{"compound": "hexagonal La₂O₃", "system": "F dopant on an O site next to a Zr dopant on a La site, charge -1, spin 1/2, on the O site with 6 La at a mean 2.73 Å, about C1 symmetry, nucleus: La with 6 O at 2.35 to 2.93 Å and 1 F at 2.77 Å, with the most spin", "method": "HSE06", "remark": "the cell is far too small for this state; the isotropic part lacks core polarization", "A_iso(¹³⁹La) [MHz]": 31.5, "b(¹³⁹La) (A∥ = a_iso + 2b) [MHz]": 8.20}
{"compound": "ordered Hf₀.₅Zr₀.₅O₂", "space_group": "Pc", "system": "La dopant on a Zr site next to a Ta dopant on a Hf site, polar orthorhombic phase, Hf and Zr in alternate (001) planes, charge +1, spin 1/2, about C1 symmetry, nucleus: La with 8 O at 2.29 to 2.88 Å, part of the defect, 2.32 Å from the atom with the most spin", "method": "HSE06", "remark": "a lower, rearranged state exists; the isotropic part lacks core polarization", "A_iso(¹³⁹La) [MHz]": 125, "b(¹³⁹La) (A∥ = a_iso + 2b) [MHz]": 46.5}
{"compound": "m-HfO₂", "system": "La dopant on a Hf site next to a Nb dopant on a Hf site, charge +1, spin 1/2, about C1 symmetry, nucleus: La with 7 O at 2.30 to 2.42 Å, part of the defect, 4.38 Å from the atom with the most spin", "method": "PBEsol on HSE06 geometries", "remark": "the isotropic part lacks core polarization", "A_iso(¹³⁹La) [MHz]": 92.3, "b(¹³⁹La) (A∥ = a_iso + 2b) [MHz]": 46.0}
{"compound": "alpha-Al2O3", "space_group": "R-3c", "system": "La on Al's site next to interstitial O, charge +2, spin 1, about C1 symmetry, nucleus: La with 11 O at 2.11 to 3.06 Å, part of the defect, 4.18 Å from the atom with the most spin", "method": "HSE06", "remark": "the isotropic part lacks core polarization", "A_iso(¹³⁹La) [MHz]": 10.6, "b(¹³⁹La) (A∥ = a_iso + 2b) [MHz]": 17.3}
{"compound": "HfSiO4", "space_group": "I41/amd", "system": "La on Hf's site, charge 0, spin 1/2, about C1 symmetry, nucleus: La with 8 O at 2.30 to 2.48 Å, part of the defect, 4.85 Å from the atom with the most spin", "method": "PBEsol on HSE06 geometries", "remark": "the defect's images may have set the spin's place; the isotropic part lacks core polarization", "A_iso(¹³⁹La) [MHz]": 5.29, "b(¹³⁹La) (A∥ = a_iso + 2b) [MHz]": 15.9}